HSE06 hybrid DFT gives Ba₂Fe₂P₂N (space group C2/m, #12) a calculated energy gap of 1.15 eV.

r2SCAN+U predicts that Na2NpO3 (space group C2/m) has a calculated energy gap of 1.92 eV.

HSE06 hybrid DFT gives FeRuS2 (space group P-4m2) a calculated energy gap of 0.00 eV.

HSE06 hybrid DFT predicts that MgThSe₃ (space group Cmcm, #63) has a calculated energy gap of 1.51 eV.

HSE06 hybrid DFT gives Ba₂OBr₂ (space group Ibam, #72) a calculated energy gap of 4.42 eV.

r2SCAN+rVV10 gives C₁₃H₁₃NO₆ (space group P1̄, #2) a calculated energy gap of 2.18 eV.

r2SCAN+U predicts that Mg₃₀FeCrO₃₂ (space group Pmmm, #47) has a calculated energy gap of 1.56 eV.

HSE06 hybrid DFT predicts that TlInAl₂Cl₈ (space group R3̄, #148) has a calculated energy gap of 5.08 eV.

HSE06 hybrid DFT gives KH2SI (space group Pmma) a calculated energy gap of 4.97 eV.

HSE06 hybrid DFT gives NaAgNpS₃ (space group P2₁/m, #11) a calculated energy gap of 1.95 eV.

HSE06 hybrid DFT gives NiAl2O4 (space group Cm) a calculated energy gap of 3.99 eV. As measured, NiAl2O4 (spinel, Fd-3m) has an optical gap of 3.34 eV (ceramic, 298 K, direct-transition plot, UV-Vis absorption).

HSE06 hybrid DFT gives K2YbP4O12 (space group I-4) a calculated energy gap of 2.46 eV.

HSE06 hybrid DFT predicts that LiNd₂FeO₆ (space group R3̄, #148) (remark: 4f levels left out) has a calculated energy gap of 2.66 eV.

r2SCAN meta-GGA gives Sr₃Ag₂Ge₄ (space group C2/m, #12) a calculated energy gap of 0.00 eV.

HSE06 hybrid DFT gives GaSeI (space group Pca2₁, #29) a calculated energy gap of 2.93 eV.

HSE06 hybrid DFT gives Co5FeO12 (space group C2/m) a calculated energy gap of 1.98 eV.

r2SCAN meta-GGA predicts that SrNi₄C (space group P6/mmm, #191) has a calculated energy gap of 0.00 eV.

HSE06 hybrid DFT predicts that ErBi₂O₄Cl (space group P4/mmm, #123) (remark: 4f levels left out) has a calculated energy gap of 2.45 eV.

HSE06 hybrid DFT predicts that Li₆FeBr₆Cl₂ (space group I4/mmm, #139) has a calculated energy gap of 3.86 eV.

r2SCAN+rVV10 predicts that UH4C8O6 (space group P-1) has a calculated energy gap of 2.10 eV.

r2SCAN+U+rVV10 predicts that KSrFeBr5 (space group C2/c) has a calculated energy gap of 2.95 eV.

HSE06 hybrid DFT gives NaGdTiO4 (space group P4/nmm) a calculated energy gap of 4.24 eV.

HSE06 hybrid DFT predicts that LiVSi2O6 (space group C2/c) has a calculated energy gap of 3.43 eV.

HSE06 hybrid DFT gives BaNi₂Sc₈O₁₅ (space group Cmc2₁, #36) a calculated energy gap of 5.32 eV.

r2SCAN meta-GGA gives Rb₃HgF₆ (space group P2₁/c, #14) a calculated energy gap of 0.38 eV.

r2SCAN meta-GGA gives Zr₂Mn₂Ge₂C (space group I4/mmm, #139) a calculated energy gap of 0.00 eV.

r2SCAN meta-GGA predicts that Ca₃Ag₂In₉ (space group Immm, #71) has a calculated energy gap of 0.00 eV.

HSE06 hybrid DFT gives Ba₅Ru₂O₉(O₂) (space group C2/c, #15) a calculated energy gap of 2.72 eV.

HSE06 hybrid DFT predicts that Pb₂NiPuO₈ (space group Cmmm, #65) has a calculated energy gap of 2.53 eV.

HSE06 hybrid DFT predicts that Co3(P2O7)2 (space group P21/c) has a calculated energy gap of 0.33 eV.

r2SCAN+rVV10 gives AuInS₂ (space group Pccm, #49) a calculated energy gap of 1.47 eV.

GW (G0W0 from r2SCAN) predicts that CaZnO₂ (space group Pna2₁, #33) has a calculated energy gap of 4.39 eV.